When Cu2MoO4(SeO3) (P21/c) is calculated with r2SCAN+rVV10, the nearest-neighbour bond length d(Se–O) is 1.71 angstrom, the nearest-neighbour bond length d(Mo–O) is 1.73 angstrom and the nearest-neighbour bond length d(Cu–O) is 1.92 angstrom.
When PdTa2S6 (20-1) (C2/m) (top layer S, then 2 S) is calculated with r2SCAN+rVV10, the γ_surf is 0.19 J/m^2.